With r2SCAN+rVV10, we obtain for ordered GeSe<sub>0.25</sub>Te<sub>0.75</sub> (space group No. 6) a formation energy from the elements of -0.07 eV atom⁻¹.

With GAM, we obtain for NaIn<sub>2</sub>Br<sub>3</sub> (space group No. 71) a formation energy from the elements of -1.05 eV atom⁻¹.

Calculations on ordered Ge<sub>0.8</sub>Si<sub>0.2</sub>C (space group No. 8) with PBEsol yield a formation energy from the elements of 0.56 eV atom⁻¹.

Calculations on AuZn<sub>5</sub> (space group No. 65) with r2SCAN yield a formation energy from the elements of -0.07 eV atom⁻¹.

Calculations on Hf<sub>2</sub>Zn<sub>3</sub>Si (space group No. 69) with SCAN+rVV10 (remark: doubtful: it includes the strain energy of another functional's geometry) yield a formation energy from the elements of -0.41 eV atom⁻¹.

With r2SCAN, we obtain for InAl<sub>4</sub>NSb<sub>4</sub> (space group No. 160) a formation energy from the elements of -0.07 eV atom⁻¹.

With LDA, we obtain for RhAuCu<sub>4</sub> (space group No. 47) (remark: doubtful: it includes the strain energy of another functional's geometry) a formation energy from the elements of 0.04 eV atom⁻¹.

With PBEsol, we obtain for In<sub>2</sub>BiP (space group No. 115) a formation energy from the elements of 0.01 eV atom⁻¹.

With MACE-MPA-0 (machine-learned potential), we obtain for CoCuAl<sub>12</sub> (space group No. 148) a formation energy from the elements of -0.05 eV atom⁻¹.

With HSE06, we obtain for Hf<sub>5</sub>Hg<sub>4</sub>Al (space group No. 123) a formation energy from the elements of -0.15 eV atom⁻¹.

Calculations on LiBa<sub>2</sub>AuAs<sub>2</sub> (space group No. 187) with PBEsol+D3(BJ) (remark: doubtful: it includes the strain energy of another functional's geometry) yield a formation energy from the elements of -0.97 eV atom⁻¹.

With HSE06, we obtain for K<sub>2</sub>CaCl<sub>4</sub> (space group No. 139) a formation energy from the elements of -2.25 eV atom⁻¹.